Calculated properties

ordered Mg₀.₅Cd₀.₅SnO₃ (R3, No. 146), neutral Mg self-interstitial (Mgᵢ), supercell of 40 atoms by LDA → calculated width of the largest electronic gap close to E_F 1.257 eV, calculated energy gap between occupied and unoccupied states 0.000 eV
rock-salt hafnium nitride, (001) surface plane, 6.7 Å slab by r2SCAN (remark: doubtful: it includes the strain energy of another functional's geometry) → surface energy γ 1.63 J m-2
BiSbSeTe₂ (R3m, No. 160) by r²SCAN+D3(BJ) (remark: doubtful: it includes the strain energy of another functional's geometry) → ΔE_f -0.26 eV per atom
HfTiSi2 (Pmc21), (010) surface, 15.4 Å film by PBE → electron work function 3.93 eV
Pt2Si (I4/mmm), (100) surface, 9.9 Å film by optB86b-vdW (remark: doubtful) → N(E) within ~0.2 eV of E_F 0.438 states/eV per atom
Y₃LiS₃Te₂ (P6̄2m, No. 189) by MACE-MPA-0 (machine-learned potential) → frequency of the highest optical mode at Γ in the computed cell 454.1 cm^-1
chalcopyrite ZnSnP2 (I-42d), (110) surface, 7.9 Å film by PBEsol → mean NN distance 2.375 Å, film thickness t from the outermost nuclear positions 6.455 Å, shortest interatomic contact 2.308 Å
ordered WSe₁.₅Te₀.₅ (Pmn2₁, No. 31), sheet, layer count 1 by rev-vdW-DF2 (remark: doubtful) → electron affinity (EA) 3.53 eV
ZnCd₅SSe₅ (P3m1, No. 156), neutral Cd-site vacancy (V_Cd) (site 3 of 5), pure-element reservoirs, 36-atom supercell by LDA (remark: doubtful: it includes the strain energy of another functional's geometry) → formation energy 3.77 eV
germanium diselenide, neutral Ge-site vacancy (V_Ge) in a sheet, supercell of 36 atoms by PBE → electron affinity (EA) 4.65 eV
ZnMgSeTe (P3m1), neutral Te vacancy, 36-atom cell by PBE → mean outward NN displacement Δr around the defect -0.253 Å, largest host-atom relaxation distance 0.686 Å
Ga₆SeS₅, Cd replacing Ga (Cd_Ga) (site 3 of 6) in a sheet, 1-in-18 replacement by HSEsol (remark: doubtful) → electron affinity (EA) 5.75 eV